DFT results

| Formula | Space group | Theory | Absolute value of the spin moment μS at the Ce site (SOC included) [Bohr magnetons] | net spin magnetic moment including spin–orbit interaction [μB per formula unit] |
|---|---|---|---|---|
| Tl₃CeSc₂S₆ | No. 12 | r²SCAN+rVV10 | 0.97 | 0.99 |